At the ωB97M-V/C-PCM//B3LYP-D4 level, Sc–O bond cleavage in the scandium silicate cluster model Sc(OH)<sub>2</sub>(H<sub>2</sub>O)–OSi(OH)<sub>3</sub> by aqueous H<sub>2</sub>O<sub>2</sub> with the reagent's O–O bond left intact (pathway with the entering group first bound to the metal, at 1 M etchant with 3 more explicit waters) (remark: this method missed its lab check; the change with temperature is unreliable; the metal has fewer neighbors than in many solids, so may react far more easily than its film; the metal may hold too few waters; ωB97M-V's barriers on metals are below measured ones; forms with a further bridge, which can be much lower, were left out) shows a log10 of the Eyring rate per bond in s⁻¹ (80 °C, 1 mol/L of etchant) of 6.2.
According to r2SCAN-D4/SMD//B3LYP-D4, the aqueous cleavage of the Si-Si bond of Si(OH)F-Si on an edge of a ten-atom silicon cage capped with H, as on a (100) face (a cluster model of silicon), by F⁻ with NH<sub>4</sub>⁺ (associative reaction path, 1 M etchant as a preformed complex, 3 added explicit waters) (remark: this method missed its lab check; the change with temperature is unreliable) has a log10 of the Eyring rate per bond in s⁻¹ (80 °C, 1 mol/L of preassociated etchant) of 6.9.
According to LC-ωPBE-D3(BJ)/SMD//B3LYP-D4, H<sub>2</sub>PO<sub>4</sub>⁻-mediated cleavage of the Si–O bond of Si(OH)<sub>2</sub>-O in cyclic Si(OH)<sub>2</sub>O(SiH<sub>2</sub>O), a molecular model of strained SiO<sub>2</sub>, in water (associative pathway, 3 additional explicit waters, etchant concentration 1 mol/L) (remark: this method missed its lab check; the change with temperature is unreliable) has a log10 of the Eyring rate per bond in s⁻¹ (80 °C, 1 mol/L of etchant) of 10.6 and a log10 of the Eyring rate per bond in s⁻¹ (160 °C, 1 mol/L of etchant) of 9.3.
At the ωB97M-V/C-PCM//B3LYP-D4 level, hydrolytic cleavage of the B–N bond of the BN cluster B(NH<sub>2</sub>)(OH)-NHB(NH<sub>2</sub>)<sub>2</sub> in aqueous solution, aided by H<sub>3</sub>PO<sub>4</sub> (associative pathway, 3 additional explicit waters, etchant concentration 1 mol/L) (remark: this method missed its lab check; the change with temperature is unreliable; probably overstates the barrier, as another protonated group would leave first) shows a log10 of the Eyring rate per bond in s⁻¹ (80 °C, 1 mol/L of etchant) of 2.8 and a log10 of the Eyring rate per bond in s⁻¹ (160 °C, 1 mol/L of etchant) of 2.5.
According to ωB97M-V/C-PCM//B3LYP-D4, Si–N bond cleavage in SiF<sub>3</sub>-N(CH<sub>3</sub>)SiH<sub>3</sub> (a cluster model of SiCN) by F⁻ in aqueous solution (associative pathway, 3 additional explicit waters, etchant concentration 1 mol/L) (remark: this method missed its lab check; the change with temperature is unreliable; ωB97M-V's Si-N barriers are far below those from measured etch rates) has a log10 of the Eyring rate per bond in s⁻¹ (80 °C, 1 mol/L of etchant) of 5.6.
At the DLPNO-CCSD(T)/CBS//B3LYP-D4 plus ωB97M-V/SMD solvation level, the aqueous cleavage of the Si-N bond of SiH(OH)2-NHSiH3 (a cluster model of silicon nitride) by HO2⁻ (keeping its O-O bond) (3 further explicit waters, etchant at 1 mol/L, associative path) (remark: this method missed its lab check; the change with temperature is unreliable; ωB97M-V's Si-N barriers are far below those from measured etch rates) shows a log10 of the Eyring rate per bond in s⁻¹ (80 °C, 1 mol/L of etchant) of 7.5.
According to PBE0-D3(BJ)/SMD//B3LYP-D4, the aqueous cleavage of the Si-O bond of Si(OH)3-OAs(OH)2 (a cluster model of arsenic-doped oxide) by HF with HCl (associative reaction path, 1 M etchant as a preformed complex, 3 added explicit waters) (remark: this method missed its lab check; the change with temperature is unreliable) has a log10 of the Eyring rate per bond in s⁻¹ (80 °C, 1 mol/L of preassociated etchant) of 4.6.
According to DLPNO-CCSD(T)/CBS//B3LYP-D4 plus ωB97M-V/SMD solvation, Si–O bond scission in Si(CH<sub>3</sub>)(OH)<sub>2</sub>-OH, a molecular model of low-k organosilicate glass, via acidic hydrolysis with H<sub>3</sub>O⁺ in water (associative pathway, 3 additional explicit waters, etchant concentration 1 mol/L) (remark: this method missed its lab check; the change with temperature is unreliable; probably too high, as the hydronium must stay beside the bond) has a log10 of the Eyring rate per bond in s⁻¹ (80 °C, 1 mol/L of etchant) of -0.8 and a log10 of the Eyring rate per bond in s⁻¹ (160 °C, 1 mol/L of etchant) of -0.1.
According to ωB97M-V/C-PCM//B3LYP-D4, the Si-H cleavage step Si(OH)<sub>3</sub>-H + HF + H<sub>3</sub>O⁺ in water (associative reaction path, 1 M etchant as a preformed complex, 3 added explicit waters) (remark: this method missed its lab check; the change with temperature is unreliable) has a log10 of the Eyring rate per bond in s⁻¹ (80 °C, 1 mol/L of preassociated etchant) of 0.1.
At the ωB97M-V/C-PCM//B3LYP-D4 level, the water-induced splitting of the Si–N linkage of SiF3-NHSi(OH)3 (a molecular model of silicon nitride) in aqueous media (pure water, 3 explicit water molecules added, via the associative pathway) (remark: this method missed its lab check; the change with temperature is unreliable; ωB97M-V's Si-N barriers are far below those from measured etch rates) shows a log10 of the Eyring rate per bond in s⁻¹ (80 °C, in pure water) of 7.5 and a log10 of the Eyring rate per bond in s⁻¹ (160 °C, in pure water) of 6.7.
According to PBE0-D3(BJ)/SMD//B3LYP-D4, Ge–Si bond cleavage in Ge(SiH<sub>3</sub>)(OH)<sub>2</sub>-SiH<sub>3</sub> (a cluster model of SiGe) by OH⁻ in aqueous solution (associative pathway, 2 additional explicit waters, etchant concentration 1 mol/L) (remark: this method missed its lab check; the change with temperature is unreliable; ωB97M-V's barriers for Ge and SiGe are far above those from measured etch rates) has a log10 of the Eyring rate per bond in s⁻¹ (80 °C, 1 mol/L of etchant) of 2.4.
At the r2SCAN-D4/SMD//B3LYP-D4 level, SiO<sub>2</sub> etching by aqueous HF<sub>2</sub>⁻ plus NH<sub>4</sub>⁺ (cluster Si(OSiH<sub>3</sub>)<sub>2</sub>(OH)-OH, Si-O bond broken) (associative reaction path, 1 M etchant as a preformed complex, 3 added explicit waters) (remark: this method missed its lab check; the change with temperature is unreliable) shows a log10 of the Eyring rate per bond in s⁻¹ (80 °C, 1 mol/L of preassociated etchant) of 4.2.
At the ωB97M-V/C-PCM//B3LYP-D4 level, the wet-etch reaction in which aqueous NH<sub>2</sub>O⁻ breaks the Ge-Ge bond of germanium modeled as a GeH<sub>2</sub>(OH)-GeH<sub>3</sub> cluster (associative pathway, 3 additional explicit waters, etchant concentration 1 mol/L) (remark: this method missed its lab check; the change with temperature is unreliable; ωB97M-V's barriers for Ge and SiGe are far above those from measured etch rates) shows a log10 of the Eyring rate per bond in s⁻¹ (80 °C, 1 mol/L of etchant) of 2.6.
At the LC-ωPBE-D3(BJ)/SMD//B3LYP-D4 level, the aqueous cleavage of the V-O bond of VO(OH)2-OVO(OH)2 (a cluster model of V2O5) by HCl (3 further explicit waters, etchant at 1 mol/L, its parts already together, a path on which the metal first binds the new group) (remark: this method missed its lab check; the change with temperature is unreliable; the metal has fewer neighbors than in many solids, so may react far more easily than its film; the metal may hold too few waters; ωB97M-V's barriers on metals are below measured ones; forms with a further bridge, which can be much lower, were left out) shows a log10 of the Eyring rate per bond in s⁻¹ (80 °C, 1 mol/L of preassociated etchant) of 3.8.
According to PBE0-D3(BJ)/SMD//B3LYP-D4, the aqueous cleavage of the Si-C bond of SiF3-CH2SiH3 (a cluster model of SiC or SiCO) by HF with H3O⁺ (3 further explicit waters, etchant at 1 mol/L, its parts already together, associative path) (remark: this method missed its lab check; the change with temperature is unreliable) has a log10 of the Eyring rate per bond in s⁻¹ (80 °C, 1 mol/L of preassociated etchant) of -11.2.
At the LC-ωPBE-D3(BJ)/SMD//B3LYP-D4 level, the aqueous Si(SiH<sub>3</sub>)<sub>3</sub>–Cl + H<sub>3</sub>O⁺ acid hydrolysis reaction (Si–Cl cleavage, cluster model of Si following a halogen etch) (1 extra explicit H2O, etchant concentration 1 mol/L, direct, adduct-free) (remark: this method missed its lab check; the change with temperature is unreliable; rough, as its top isn't a saddle; with so few waters the barrier may be far off) shows a log10 of the Eyring rate per bond in s⁻¹ (80 °C, 1 mol/L of etchant) of -6.0 and a log10 of the Eyring rate per bond in s⁻¹ (160 °C, 1 mol/L of etchant) of -3.9.
At the LC-ωPBE-D3(BJ)/SMD//B3LYP-D4 level, the titanium silicate model compound Si(OH)<sub>3</sub>-OTi(OH)<sub>3</sub> undergoing Si–O cleavage by H<sub>3</sub>PO<sub>4</sub> in aqueous medium (associative pathway, 3 additional explicit waters, etchant concentration 1 mol/L) (remark: this method missed its lab check; the change with temperature is unreliable; the metal has fewer neighbors than in many solids, so may react far more easily than its film; the metal may hold too few waters; forms with a further bridge, which can be much lower, were left out) shows a log10 of the Eyring rate per bond in s⁻¹ (80 °C, 1 mol/L of etchant) of 4.9 and a log10 of the Eyring rate per bond in s⁻¹ (160 °C, 1 mol/L of etchant) of 4.6.
At the LC-ωPBE-D3(BJ)/SMD//B3LYP-D4 level, the aqueous cleavage of the Si-O bond of Si(NH2)2(OH)-OSiH3 (a cluster model of silicon oxynitride) by HO2⁻ (keeping its O-O bond) (associative pathway, 3 additional explicit waters, etchant concentration 1 mol/L) (remark: this method missed its lab check; the change with temperature is unreliable; probably overstates the barrier, as another protonated group would leave first) shows a log10 of the Eyring rate per bond in s⁻¹ (80 °C, 1 mol/L of etchant) of 3.5.
At the r2SCAN-D4/SMD//B3LYP-D4 level, the aqueous cleavage of the Si-O bond of Si(OSiH3)2(O⁻)-OSiH3 (a cluster model of SiO2 in an alkali) by acid hydrolysis with H3O⁺ (associative pathway, 3 additional explicit waters, etchant concentration 1 mol/L) (remark: this method missed its lab check; the change with temperature is unreliable) shows a log10 of the Eyring rate per bond in s⁻¹ (80 °C, 1 mol/L of etchant) of 3.7 and a log10 of the Eyring rate per bond in s⁻¹ (160 °C, 1 mol/L of etchant) of 5.0.
At the ωB97M-V/C-PCM//B3LYP-D4 level, the aqueous cleavage of the Si-C bond of SiH-CH2 at a corner of the cage Si4(CH2)6, whose other corners bear H (a cluster model of SiC) by acid hydrolysis with H3O⁺ (dissociative mechanism, 3 additional explicit waters, etchant concentration 1 mol/L) (remark: this method missed its lab check; the change with temperature is unreliable; probably too high, as the hydronium must stay beside the bond) shows a log10 of the Eyring rate per bond in s⁻¹ (80 °C, 1 mol/L of etchant) of -14.4 and a log10 of the Eyring rate per bond in s⁻¹ (160 °C, 1 mol/L of etchant) of -10.9.
At the LC-ωPBE-D3(BJ)/SMD//B3LYP-D4 level, Ge-Sn bond oxidation in an aqueous medium with HO<sub>2</sub>⁻ as the oxidant (GeSn represented by a GeF<sub>3</sub>-SnH<sub>3</sub> cluster) (stepwise oxidation mechanism, 3 additional explicit waters, etchant concentration 1 mol/L) (remark: this method missed its lab check; the change with temperature is unreliable; another path, with a much lower barrier, may be taken instead; a lower path may exist) shows a log10 of the Eyring rate per bond in s⁻¹ (80 °C, 1 mol/L of etchant) of -2.8.
According to PBE0-D3(BJ)/SMD//B3LYP-D4, cleavage of the Ge-Ge linkage in the Ge cluster model Ge(GeH<sub>3</sub>)<sub>3</sub>-GeH<sub>3</sub> by aqueous HF together with H<sub>3</sub>O⁺ (3 further explicit H2O molecules, [etchant] 1 M, preassociated, dissociative path) (remark: this method missed its lab check; the change with temperature is unreliable; ωB97M-V's barriers for Ge and SiGe are far above those from measured etch rates) has a log10 of the Eyring rate per bond in s⁻¹ (80 °C, 1 mol/L of preassociated etchant) of -13.6.
According to LC-ωPBE-D3(BJ)/SMD//B3LYP-D4, the wet chemical oxidation of the Ge-Si bond in SiGe (cluster model Ge(SiH<sub>3</sub>)(OH)<sub>2</sub>-SiH<sub>3</sub>) by aqueous H<sub>2</sub>O<sub>2</sub> (non-concerted oxidation, 1 mol dm⁻³ etchant, no further explicit water molecules) (remark: this method missed its lab check; the change with temperature is unreliable; ωB97M-V's barriers for Ge and SiGe are far above those from measured etch rates) has a log10 of the Eyring rate per bond in s⁻¹ (80 °C, 1 mol/L of etchant) of -7.3.
According to r2SCAN-D4/SMD//B3LYP-D4, Si–O bond cleavage in Si(OH)<sub>2</sub>F-OSi(OH)<sub>3</sub> (a cluster model of SiO<sub>2</sub>) by F⁻ in aqueous solution (associative pathway, 6 additional explicit waters, etchant concentration 1 mol/L) (remark: this method missed its lab check; the change with temperature is unreliable) has a log10 of the Eyring rate per bond in s⁻¹ (80 °C, 1 mol/L of etchant) of 4.4.
At the LC-ωPBE-D3(BJ)/SMD//B3LYP-D4 level, scission of the Hf–O linkage in Hf(OH)<sub>3</sub>–OZr(OH)<sub>3</sub> (cluster representing doped or mixed HfO<sub>2</sub>) by HF in the presence of H<sub>3</sub>O⁺ in water (3 extra explicit H2O, [preassociated etchant] = 1 M, via initial coordination of the entering group to the metal) (remark: this method missed its lab check; the change with temperature is unreliable; the metal has fewer neighbors than in many solids, so may react far more easily than its film; the metal may hold too few waters; ωB97M-V's barriers on metals are below measured ones; forms with a further bridge, which can be much lower, were left out) shows a log10 of the Eyring rate per bond in s⁻¹ (80 °C, 1 mol/L of preassociated etchant) of 4.1.
At the DLPNO-CCSD(T)/CBS//B3LYP-D4 plus ωB97M-V/SMD solvation level, F⁻ cleavage of Si-C in SiF<sub>3</sub>-CH<sub>2</sub>Cl(aq), a cluster model of a low-κ film as made or after plasma (associative pathway, 3 additional explicit waters, etchant concentration 1 mol/L) (remark: this method missed its lab check; the change with temperature is unreliable) shows a log10 of the Eyring rate per bond in s⁻¹ (80 °C, 1 mol/L of etchant) of -5.6.
According to LC-ωPBE-D3(BJ)/SMD//B3LYP-D4, H<sub>3</sub>O⁺-assisted cleavage of the Ga–N bond by HF in water for the GaCl<sub>2</sub>(H<sub>2</sub>O)-NHGa(OH)<sub>2</sub>(H<sub>2</sub>O) cluster model of GaN (3 extra explicit H2O, [preassociated etchant] = 1 M, via initial coordination of the entering group to the metal) (remark: this method missed its lab check; the change with temperature is unreliable; the metal has fewer neighbors than in many solids, so may react far more easily than its film; the metal may hold too few waters; ωB97M-V's barriers on metals are below measured ones; forms with a further bridge, which can be much lower, were left out) has a log10 of the Eyring rate per bond in s⁻¹ (80 °C, 1 mol/L of preassociated etchant) of 2.4.
At the PBE0-D3(BJ)/SMD//B3LYP-D4 level, H<sub>3</sub>PO<sub>4</sub>-mediated Si–N bond scission by water at the Si(NH<sub>2</sub>)<sub>2</sub>-NH unit of the Si(NH<sub>2</sub>)<sub>2</sub>NH(SiH<sub>2</sub>NH) ring (silicon nitride cluster model, aqueous phase) (associative pathway, 3 additional explicit waters, etchant concentration 1 mol/L) (remark: this method missed its lab check; the change with temperature is unreliable; ωB97M-V's Si-N barriers are far below those from measured etch rates) shows a log10 of the Eyring rate per bond in s⁻¹ (80 °C, 1 mol/L of etchant) of 10.4 and a log10 of the Eyring rate per bond in s⁻¹ (160 °C, 1 mol/L of etchant) of 9.4.
At the PBE0-D3(BJ)/SMD//B3LYP-D4 level, the aqueous cleavage of the Al-N bond of Al(OH)2(H2O)-NHAl(OH)2(H2O) (a cluster model of AlN) by HF2⁻ (3 further explicit waters, etchant at 1 mol/L, a path on which the metal first binds the new group) (remark: this method missed its lab check; the change with temperature is unreliable; the metal has fewer neighbors than in many solids, so may react far more easily than its film; the metal may hold too few waters; ωB97M-V's barriers on metals are below measured ones; forms with a further bridge, which can be much lower, were left out) shows a log10 of the Eyring rate per bond in s⁻¹ (80 °C, 1 mol/L of etchant) of 6.9.
At the PBE0-D3(BJ)/SMD//B3LYP-D4 level, the aqueous cleavage of the Sn-O bond of Sn(OH)3-OIn(OH)2(H2O) (a cluster model of an oxide of In, Ga, Zn or Sn, such as IGZO or ITO) by F⁻ (pathway with the entering group first bound to the metal, at 1 M etchant with 3 more explicit waters) (remark: this method missed its lab check; the change with temperature is unreliable; the metal has fewer neighbors than in many solids, so may react far more easily than its film; the metal may hold too few waters; ωB97M-V's barriers on metals are below measured ones; forms with a further bridge, which can be much lower, were left out) shows a log10 of the Eyring rate per bond in s⁻¹ (80 °C, 1 mol/L of etchant) of 6.0.
At the r2SCAN-D4/SMD//B3LYP-D4 level, In–O bond cleavage in In(OH)F(H<sub>2</sub>O)-OIn(OH)<sub>2</sub>(H<sub>2</sub>O) (a cluster model of In<sub>2</sub>O<sub>3</sub>) by HF<sub>2</sub>⁻ in aqueous solution (pathway with the entering group first bound to the metal, at 1 M etchant with 3 more explicit waters) (remark: this method missed its lab check; the change with temperature is unreliable; the metal has fewer neighbors than in many solids, so may react far more easily than its film; the metal may hold too few waters; ωB97M-V's barriers on metals are below measured ones; forms with a further bridge, which can be much lower, were left out) shows a log10 of the Eyring rate per bond in s⁻¹ (80 °C, 1 mol/L of etchant) of 6.7.
According to DLPNO-CCSD(T)/CBS//B3LYP-D4 plus ωB97M-V/SMD solvation, Si–Ge bond cleavage in Si(OH)F<sub>2</sub>-GeH<sub>3</sub> (a cluster model of SiGe) by F⁻ in aqueous solution (associative pathway, 3 additional explicit waters, etchant concentration 1 mol/L) (remark: this method missed its lab check; the change with temperature is unreliable; ωB97M-V's barriers for Ge and SiGe are far above those from measured etch rates) has a log10 of the Eyring rate per bond in s⁻¹ (80 °C, 1 mol/L of etchant) of 5.3.